Computed values

elementary step CH3CH2CH3* → CH3CH2CH2* + H* at the Co/Si-terminated (110) surface of CoSi2 by harmonic transition-state theory on RPBE//rev-vdW-DF2 => common logarithm of the rate constant of the back reaction in s⁻¹ per site, at 300 °C and unit coverages 6.6, log₁₀ of the surface reaction probability per collision from the gas phase at 300 °C -14.5
the reaction O3* → O2* + O* on Ir(211) precovered with 1.6 hfac per nm², 1.82 nm² cell, hfac: hexafluoroacetylacetonate by harmonic transition-state theory on r²SCAN+rVV10//rev-vdW-DF2 (remark: the same calculation in rev-vdW-DF2 missed its lab check on clean surfaces' barriers; a stray imaginary mode, so a lower structure may lie near; no saddle was found on the path; may be too fast, as any rise to the separated fragments isn't counted) => common logarithm of the rate constant of the back reaction in s⁻¹ per site, at 300 °C and unit coverages -12.7
reaction Ni(iPr-amd)2* → Ni(iPr-amd)* + iPr-amd* on Ni/Si-terminated NiSi(010) (axes b < a < c), iPr-amd: N,N'-diisopropylacetamidinate by harmonic transition-state theory on rev-vdW-DF2 (remark: this method missed its lab check on barriers) => common logarithm of the rate constant of the back reaction in s⁻¹ per site, at 300 °C and unit coverages -15.3, log₁₀ of the surface reaction probability per collision from the gas phase at 300 °C 0.0
the reaction SiH3N(CH3)2* → N(CH3)2* + SiH3* on Si-terminated NbSi2(10-12) precovered with 13.7 Si per nm², 1.53 nm² cell by harmonic transition-state theory on r²SCAN+rVV10//rev-vdW-DF2 (remark: the same calculation in rev-vdW-DF2 missed its lab check on clean surfaces' barriers; the surface itself rearranges; the layer rearranges into a higher form than its reference, and a lower one may exist; the layer has a lower arrangement that the search missed) => common logarithm of the rate constant of the back reaction in s⁻¹ per site, at 300 °C and unit coverages 0.6
SiH3CH3* → SiH2CH3* + H* on Cl-precovered Co/Si-terminated CoSi(100) (8.5 Cl/nm²), 1.17 nm² surface supercell by harmonic transition-state theory on RPBE//rev-vdW-DF2 (remark: the surface itself rearranges; the layer rearranges into a higher form than its reference, and a lower one may exist) => common logarithm of the rate constant of the back reaction in s⁻¹ per site, at 300 °C and unit coverages 8.3
SiH4(ads) → SiH3(ads) + H(ads) on Mo3Si(110) (Si termination, Si precoverage 8.9 nm⁻²), 1.35 nm² surface supercell by harmonic transition-state theory on RPBE//rev-vdW-DF2 => common logarithm of the rate constant of the back reaction in s⁻¹ per site, at 300 °C and unit coverages 0.8, log₁₀ of the surface reaction probability per collision from the gas phase at 300 °C -7.8
fragmentation of surface-bound MoN(PF3)2 into surface-bound MoN(PF3) and PF3 on the (001) face of beta-Mo2N terminated by molybdenum and nitrogen by harmonic transition-state theory on r²SCAN+rVV10//rev-vdW-DF2 (remark: the same calculation in rev-vdW-DF2 missed its lab check on barriers; a ligand is bound by another atom than usual; the barrier may be too low, as DFT didn't follow the whole path; an earlier saddle may be higher) => common logarithm of the rate constant of the back reaction in s⁻¹ per site, at 300 °C and unit coverages 4.1
EtCp ligand dissociation, Al(CH3CH(CH2)CH3)2(EtCp)* → Al(CH3CH(CH2)CH3)2* + (EtCp)*, on the Al-terminated Ni2Al3(10-11) surface by harmonic transition-state theory on rev-vdW-DF2 (remark: this method missed its lab check on barriers) => common logarithm of the rate constant of the back reaction in s⁻¹ per site, at 300 °C and unit coverages 4.9, log₁₀ of the surface reaction probability per collision from the gas phase at 300 °C 0.0